{"compound": "bixbyite In₂O₃", "system": "chromium atom occupying an indium lattice site (Cr_In), uncharged defect on the C2 indium position, spin state with 2S = 3", "method": "DFT (r2SCAN)", "smallest eigenvalue of the on-site force-constant matrix of Cr [eV/Å²]": 14.1, "Cr self-force constant in the principal direction of intermediate stiffness [eV/Å²]": 17.1, "largest eigenvalue of the on-site force-constant matrix of Cr [eV/Å²]": 18.3}